When beta-ZrSi (Cmcm) (+1.2% uniaxial strain along [010]) is calculated with DFT-HSE06, the lowest optical phonon frequency at Γ (imaginary shown as negative) is 160.8 cm-1.
We ran PET-OMAD-S (machine-learned potential) on BiTeS (C2/m) (ε_[010] = +1.2%, uniaxial) and found that its lowest optical phonon frequency at Γ (imaginary shown as negative) is 33.71 cm-1.
When In₃Ta₂HfTi₆ (Cmmm) is calculated with DFT-PBEsol, the lowest optical phonon frequency at Γ (imaginary shown as negative) is 33.21 cm-1.
When AlRhMg (P6̄2m) is calculated with DFT-PBEsol, the lowest optical phonon frequency at Γ (imaginary shown as negative) is 110.8 cm-1.
When Zn₂STe (P3m1) (ε_[112̄0] = +3%, uniaxial) is calculated with MACE-MPA-0 (machine-learned potential), the lowest optical phonon frequency at Γ (imaginary shown as negative) is 30.64 cm-1.
We ran DFT-r2SCAN on A15 SnV₃ (+1% equibiaxial strain in (001)) and found that its lowest optical phonon frequency at Γ (imaginary shown as negative) is 89.09 cm-1.
When RuMg₃ (P6₃/mmc) is calculated with DFT-HSE06, the lowest optical phonon frequency at Γ (imaginary shown as negative) is 62.46 cm-1.
We ran MACE-MPA-0 (machine-learned potential) on In₃BP₃As (Cm) and found that its lowest optical phonon frequency at Γ (imaginary shown as negative) is 44.82 cm-1.
We ran MACE-MPA-0 (machine-learned potential) on PbZnSnTe3 (Imm2) (on the lattice of PbCdSnTe3) and found that its lowest optical phonon frequency at Γ (imaginary shown as negative) is -99.89 cm-1.
When HfLa₂SrO₆ (R3) is calculated with MACE-MPA-0 (machine-learned potential), the lowest optical phonon frequency at Γ (imaginary shown as negative) is 97.22 cm-1.
When SrP (Immm) (cell parameters taken from SrAs) is calculated with vdW-DF3-opt2, the lowest optical phonon frequency at Γ (imaginary shown as negative) is 104.5 cm-1.
We ran DFT-r2SCAN on CoLaBaS₄ (I4mm) and found that its lowest optical phonon frequency at Γ (imaginary shown as negative) is 56.04 cm-1.
We ran DFT-PBEsol on CuBa₂O₃ (Immm) (+0.75% equibiaxial strain in (001)) and found that its lowest optical phonon frequency at Γ (imaginary shown as negative) is 87.51 cm-1.
We ran DFT-PBEsol on CuLa₃Ge₃ (Imm2) (-1% equibiaxial strain in (001)) and found that its lowest optical phonon frequency at Γ (imaginary shown as negative) is 53.43 cm-1.
We ran DFT-PBEsol on Mo₃Nb₂Zr (P4/mmm) and found that its lowest optical phonon frequency at Γ (imaginary shown as negative) is 67.14 cm-1, its phonon-limited basal-plane resistivity at room temperature is 9.155 μΩ-cm, its phonon contribution to the c-axis resistivity at room temperature is 12.74 μΩ-cm, its λ is 0.514 and its mean free path l_e of conduction electrons at room temperature is 6.917 nm.
We ran DFT-r2SCAN on Cd₃Se₂Te (Imm2) and found that its lowest optical phonon frequency at Γ (imaginary shown as negative) is 37.85 cm-1, its mean κ_lat (T = 300 K) is 4.947 W/mK and its orientation-averaged phonon thermal conductivity at room temperature for isotopically pure material is 5.014 W/mK.